Calculated properties

crystal & symmetry & case & functional & remark & result \\
\hline
γ-Si3N4 & Fd-3m & interstitial nitrogen (N(i)), growth conditions giving the lowest defect formation energy & r2SCAN with HSE06 band edges & further charges may be stable & formation energy for E_F in the middle of the band gap 7.67 eV \\
SrSnO3 & Imma & Sb on Sn's site & DD-RSH-CAM & further charges may be stable; The perfect crystal gains by a distortion that a defect or a carrier set off in another calculation, so it is probably unstable at 0 K, and these numbers are for the undistorted form & charge-state transition level (+/0) referenced to the VBM 4.79 eV; charge-state transition level (+/0) under the CBM 0.02 eV \\
wurtzite ZnS & P63mc & S vacancy, in the growth that favours it most & r2SCAN with HSE06 band edges & further charges may be stable & defect formation energy at the valence band maximum (q = +2) -1.06 eV; defect formation energy at the valence band maximum (q = +1) 0.90 eV; defect formation energy at the valence band maximum (q = 0) 2.08 eV; defect formation energy at the valence band maximum (q = -1) 5.11 eV; defect formation energy at the valence band maximum (q = -2) 8.13 eV; defect formation energy at the valence band maximum (q = -3) 12.40 eV \\
Co2Ta9S6 & P-62m & dilute Cu solute & r2SCAN & it replaces Co; with a chemical potential of -0.43 eV for the replaced atom & solution energy relative to the elemental solute 0.20 eV \\
wurtzite AlN & - & interstitial boron diffusion, singly negative, unpaired electrons: 2 & HSE06 & If the spin changes on the way, to 0 unpaired electrons, the barrier in r2SCAN could be as low as 0.70 eV; In HSE06 the form with 0 unpaired electrons is 0.08 eV lower, and its own barrier is 0.64 eV; this method missed its lab check & diffusion barrier in the (0 0 1) plane 2.00 eV \\
La2O2(SO4) & C2/c & (001)-oriented surface, top layer La, then O & r2SCAN & - & outward relaxation of surface La atoms relative to the slab center -0.25 Å \\
(0001) Ba9Sn3N2 surface & P-3m1 & top layer Sn, then 3 Ba & r2SCAN & - & vacuum work function 2.54 eV \\
(010) CrB-type YGe surface & Cmcm & top layer Y, then Ge & r2SCAN & - & outward relaxation of surface Y atoms relative to the slab center -0.10 Å \\
clinopyroxene MgGeO3 & C2/c & small electron polaron & r2SCAN & no self-trapped carrier was found & E_ST 0.00 eV \\
ZnSnP14 & Pnma & S on P's site, site 8d at 0.14 0.05 0.12 & r2SCAN with HSE06 band edges & - & charge-state transition level (+/0) referenced to the VBM 1.35 eV; charge-state transition level (+/0) under the CBM 0.54 eV; charge-state transition level (0/−) referenced to the VBM 1.48 eV; charge-state transition level (0/−) under the CBM 0.41 eV \\
(110) Dy4MgRh surface & F-43m & top layer Mg, then Rh, 5 Dy and Dy6Mg2Rh2 & r2SCAN & - & outward relaxation of surface Mg atoms relative to the slab center -0.06 Å \\
(100) Ca3Au2Ga4 surface & C2/m & top layer Ca, then Au & r2SCAN & - & vacuum work function 2.27 eV \\